Calculated properties

Compound & Space group & Case & experiment & Functional & Remark & Result \\
\hline
antipolar Pbca phase of Hf0.5Zr0.5O2 with 3.12% of the cations replaced by Al, another 3.12% by Ga and 1.56% of the O atoms removed for charge compensation & - & zero stress, one Hf15Zr15AlGaO63 special quasirandom structure (SQS) & - & r2SCAN+rVV10 & - & mean atomic charge of Al from Bader analysis 2.59 e; mean atomic charge of Hf from Bader analysis 2.73 e; mean atomic charge of Zr from Bader analysis 2.68 e; mean atomic charge of Ga from Bader analysis 2.00 e; mean atomic charge of O from Bader analysis -1.36 e \\
the gas-phase ion-pair formation e⁻ + TaHF3 → TaHF2⁺ + F⁻ + e⁻ & - & - & - & CCSD(T)//ωB97X-D3(BJ) & not checked against measurements & 0 K thermochemical threshold energy 10.79 eV \\
Ru (0001), bare & - & reaction C5H14NSi* + H2O → SiMe3(NMe2) + OH* at a full inhibitor layer of (dimethylamino)trimethylsilane (bound by SiMe3(NMe2) → SiC5H14N* + ½ H2; 1.9 per nm²), 1.57 nm² supercell, gas pressure 10 Pa & - & transition-state theory on rev-vdW-DF2//r2SCAN+rVV10 & r2SCAN+rVV10 missed its lab check on layers' densities and losses; the loss may only thin the layer & log10 of the site-normalized net reaction rate in s⁻¹ at 150 °C, with competing channels neglected -4.2; log10 of the site-normalized net reaction rate in s⁻¹ at 250 °C, with competing channels neglected -3.1; log10 of the site-normalized net reaction rate in s⁻¹ at 350 °C, with competing channels neglected -2.3; log10 of the site-normalized net reaction rate in s⁻¹ at 450 °C, with competing channels neglected -1.7 \\
amorphous GaZnO_x (Ga/Zn = 2/1) & - & O atom (neighbours Zn at 1.86 Å (which has 3 O), Zn at 1.90 Å (4 O), Zn at 1.91 Å (4 O); 2.55 Å from the defect) at interstitial H (charge 0; as H on metal; nearest metals Zn at 1.7 Å, Zn at 2.8 Å, Ga at 3.2 Å, Ga at 3.3 Å and Ga at 3.4 Å) & - & r2SCAN & a learned potential made the glass; this form is never the stable one in HSE06 & oxygen-17 isotropic hyperfine coupling (HFC) -32.0 MHz; principal ¹⁷O hyperfine coupling constant of smallest magnitude 2.0 MHz; intermediate-magnitude ¹⁷O A-tensor principal component 2.0 MHz; ¹⁷O HFC tensor principal value of greatest magnitude -101 MHz \\
NbSi2(10-11) slab & P6422 & outer planes as cut: Si/Si/Si/Si at depths of 0.0/0.6/0.7/1.3 Å & NbSi2 (P6222): work function 4.19 eV (298 K) & rev-vdW-DF2 & not checked against measurements & E_vac − EF 5.12 eV \\
CoAl & Pm-3m & interstitial Cl, most stable site, Cl next to 4 Co and 2 Al, Cl taken from HCl with release of H2 & - & r2SCAN & not checked against measurements; run without spin, though r2SCAN would give the crystal moments; the small cell strains the interstitial, raising its energy & dissolution energy neglecting zero-point vibrations 8.68 eV; E_sol (with ZPE) 8.71 eV \\
silicon–carbon bond scission by the HF2⁻ ion in water for SiC or SiCO modeled as the cluster Si(OH)3-CH2SiH3 & - & with 3 extra explicit water molecules and 1 M etchant, via an associative route & - & ωB97M-V/C-PCM//B3LYP-D4 & this method missed its lab check; the change with temperature is unreliable & log10 of the pseudo-first-order Eyring rate constant per bond in s⁻¹ at 80 °C and 1 mol/L etchant -9.7 \\
amorphous Si3N4 film surface with NH2 and NH site densities of 4.3 and 4.3 nm⁻², respectively & - & reaction [C5H9O2]* + Mo(CO)6 → [C5H9O2]Mo(CO)5* + CO at a full inhibitor layer of pivalic acid (bound by tBuCOOH + NH2* → C5H9O2* + NH3; 3.4 per nm²), less one molecule per cell,, surface cell area 1.16 nm² & - & r2SCAN+rVV10 & one patch of a glass that a learned potential made; the slab has a lower form & interatomic distance between the reacting molybdenum and oxygen atoms at the transition state 2.69 Å; interatomic distance between the reacting molybdenum and carbon atoms at the transition state 2.97 Å \\
a-SiO2 on a-InGaZnO4 (model 2) & - & Si atom (bonded to 4 O at 1.59 to 1.63 Å; 6.2 Å into the amorphous SiO2 from the interface) in a stack & - & PBEsol ΔSCF on HSE06 geometries & atoms' shifts narrowly missed their lab check; one small model of the interface; the frozen core made Si's shifts 12% too large in test molecules & ΔEB(Si 2p) referenced to the average line position inside the a-SiO2 layer -0.27 eV; initial-state ΔBE(Si 2p) vs. mean line in the a-SiO2 interior -0.31 eV; Si 2p final-state shift vs. the mean BE inside the a-SiO2 layer 0.04 eV \\
Ni(Me-amd) adsorbed on Al/Ni-terminated NiAl(110) & - & Me-amd: N,N'-dimethylacetamidinate & - & RPBE//rev-vdW-DF2 & the same calculation in rev-vdW-DF2 missed its lab check & formation energy w.r.t. Ni(s) + CH4(g) + NH3(g) + H2(g) 5.55 eV \\
amorphous In-Ga-Zn oxide (In:Ga:Zn = 1:3:2) & - & O atom (bonded to 2 Ga and 1 Zn; 3.44 Å from the defect) at interstitial H (charge -1; as a hydroxyl; nearest metals Zn at 2.2 Å, Ga at 2.5 Å, Ga at 2.7 Å, In at 2.8 Å and Ga at 3.0 Å) & - & r2SCAN & not checked against measurements; a learned potential made the glass; it may ionize in a larger cell; metals trap two of the electrons, and in HSE06 such forms are almost never as stable as charge +1; includes a lasting rearrangement of the glass; without the cell's charged background, about 0.2 eV higher per unit of positive charge; with the core hole its sign may differ & initial-state O 1s core-level binding energy shift relative to the O average in the defect-free film -0.06 eV; defect-induced initial-state shift in the O 1s binding energy of the same atom 0.08 eV \\
amorphous mixed oxide of indium, gallium and zinc in the atomic proportions 3:1:2 & - & Ga atom (bonded to 4 O; 3.50 Å from the defect) at an O vacancy holding one H (charge -1; as H on metal; the missing O was bonded to 4 In; nearest metals In at 1.9 Å, In at 2.0 Å, In at 2.3 Å, In at 2.3 Å and Ga at 3.5 Å) & - & HSE06 on r2SCAN geometries & such values missed their lab check; a learned potential made the glass; metals trap two of the electrons, and in HSE06 such forms are almost never as stable as charge +1 & quadrupole interaction constant C_Q of the ⁷¹Ga nucleus 12.0 MHz \\
ZnInGaO4 & R3m & substitutional Co on the Ga site & - & r2SCAN & - & dNN(Co–O) at q = +2 1.84 Å; cobalt displacement from the lattice site in the +2 charge state 0.03 Å; dNN(Co–O) at q = +1 1.83 Å; cobalt displacement from the lattice site in the +1 charge state 0.05 Å; dNN(Co–O) at q = -1 2.00 Å; cobalt displacement from the lattice site in the -1 charge state 0.09 Å \\
initially bare bixbyite In2O3(111), after adsorbing 6.8 HCl per nm² & - & 1.78 nm² cell & - & r2SCAN+rVV10 & a rebuilt layer, which a real surface needn't reach; from a provisional projection & ⟨ICOHP⟩ of intact In–O back bonds, before modification, surface In sites taking up 1 added Cl -3.83 eV; final-state average ICOHP of the unbroken back bonds to O of surface In atoms having 1 added Cl neighbors -3.54 eV \\
reaction of [Bi(H2O2)(OH)(H2O)4]²⁺ with HO2⁻ in water to give [Bi(HO2)2(H2O)4]⁺ and H2O & - & ligand, in any protonation state: peroxide & - & ωB97M-V/SMD//B3LYP-D4 with 12 explicit outer waters & this method missed its lab check; the method's mean absolute error on like measurements is 1.8 log units & decadic logarithm of the complexation constant at 25 °C 6.9; ΔG° of reaction at 25 °C -39.6 kJ/mol \\
C2H4(ads) → 2 CH2(ads) on W(110) & - & - & - & r2SCAN+rVV10//rev-vdW-DF2 & not checked against measurements & reaction energy at infinite separation of the adsorbed species -0.46 eV \\
monoclinic (P21/c) Hf0.5Zr0.5O2 with Ge on 6.25% of the cation sites & - & clamped to the polar phase's (001) plane at 0% biaxial strain, in its own lowest orientation, one quasi-random Hf15Zr15Ge2O64 cell & - & r2SCAN+rVV10 & - & cell angle beta 98.2 degrees; cell volume normalised by the number of cation sites 34.40 Å³; mean in-plane stress (tensile positive) 2.0 GPa \\
hexagonal MoS2 (2H, P63/mmc) with 12.5% Re occupancy of the Mo site (2.3×10²¹ Re atoms/cm³) & - & bulk layered material, ordered neutral dopants, lattice constants fixed at pristine r2SCAN+rVV10 values, SOC neglected & - & TASK on r2SCAN+rVV10 geometries & not checked against measurements & center of the conduction-band Re d level relative to the valence band edge 1.35 eV; E_min − E_VBM for the Re d level in the conduction band 0.830 eV; Re d-level top in the CB (relative to VBM) 1.50 eV; occupancy of the Re d level in the conduction band 23 %; percentage rhenium character of the resonant Re d level in the conduction band 34 % \\
N2O/Ir(111) adsorption system & - & - & - & RPBE//rev-vdW-DF2 & the same calculation in rev-vdW-DF2 missed its lab check & adsorption energy, with more negative values meaning stronger binding 0.26 eV; energy of formation from NH3(g), H2O(g) and H2(g) 4.62 eV \\
gaseous tetramethoxysilane (Si(OMe)4) & - & O atom (bonded to C and Si; one of 4 alike), in the isolated-molecule limit & - & r2SCAN on r2SCAN+rVV10 geometries & - & Bader atomic charge q(O) in the electronic ground state -1.38 e; Bader charge on core-ionised O, counting the hole's positive charge -0.76 e \\
lanthanum and tantalum co-doped ZrO2, antipolar orthorhombic phase (Pbca), at 3.12% and 3.12% of cation sites, respectively & - & zero stress, one Zr30LaTaO64 special quasirandom structure (SQS) & - & LDA & not checked against measurements & shortest edge length of the pseudo-cubic unit cell 5.003 Å; intermediate axis length of the pseudocubic unit cell 5.044 Å; longest pseudocubic lattice parameter 5.219 Å \\
pseudomorphic Ti/c-TaN(100) with a clean substrate surface & - & - & - & r2SCAN+rVV10 & this method missed its lab check on wetting; includes a change of the substrate itself; a soft, vacancy-free slab, unlike the real crystal; the slab's layers can slide, which moves energies by 0.2 eV & energy change per atom on transferring metal from its unstrained bulk to monolayer 3 0.13 eV \\
t-phase ZrO2 (P42/nmc) with 9.38% Ba (cation-site basis) and 4.69% compensating O vacancies (O-site basis) & - & zero stress, one Zr29Ba3O61 special quasirandom structure (SQS) & - & r2SCAN+rVV10 & the tetragonal cell is distorted, and is tetragonal only on average & average dynamical charge of Ba, Born (transverse) 2.86 e; average dynamical charge of Zr, Born (transverse) 5.36 e; average dynamical charge of O, Born (transverse) -2.69 e \\
amorphous SiO2 with 4.1 OH groups/nm² & - & C atom (in C7H9O2Si; bonded to 2 C and Si) of the adsorbed product of the step O-SiPh(OMe)2* + H2O → O-SiPh(OH)(OMe)* + MeOH (earlier: SiPh(OMe)3 binds at O-H and loses OMe as MeOH), surface coverage 0.69 nm⁻² & - & r2SCAN+rVV10 & one small patch, and a learned potential made the glass; the surface is metastable, as it has a lower form; the product may have lower forms & internuclear distance of the carbon-carbon bond 1.40 Å; d_C-Si 1.83 Å; height relative to the topmost heavy atom of the surface before adsorption 0.0 Å \\